Calculations on orthorhombic ordered Co₂Si₀.₅Ge₀.₅ (Pmc2₁, #26) with DFT (r2SCAN) yield a net moment of 0.5 μB per atom.
With DFT (r2SCAN), we obtain for tetragonal Mn₂GeSe₄ (I-42m, #121) (uniaxial [001] strain of -2.4%, laterally clamped) (remark: doubtful: it relaxed to a cell whose proportions differ from the given one's by over 8%) a net moment of 0.0 μB per atom.
With DFT (r2SCAN), we obtain for monoclinic Co₂Pt₂Cu₃ (C2/m, #12) (biaxially strained by +0.75% in the (001) plane) a net moment of 0.6 μB per atom.
Calculations on orthorhombic YMnFeSi₂ (F222, #22) with SOGGA yield a net moment of 0.5 μB per atom.
With DFT (PBEsol), we obtain for orthorhombic Fe₁₄CoCd (Cmmm, #65) ((001) biaxial strain, ε_∥ = +2.4%, ε_⊥ = 0) a net moment of 2.2 μB per atom.
With hybrid DFT (HSE06), we obtain for monoclinic CsVAs₂O₇ (C2, #5) (biaxially strained by +3% in the (010) plane) a net moment of 0.2 μB per atom.
With DFT (r2SCAN), we obtain for cubic GdAu₂Mg (Fm-3m, #225) (lattice parameters set to GdAu₂Li values) a net moment of 1.8 μB per atom.
With TASK, we obtain for tetragonal Sr₂CrTaO₆ (I4/m, #87) (remark: not the ground state) a net moment of 0.3 μB per atom.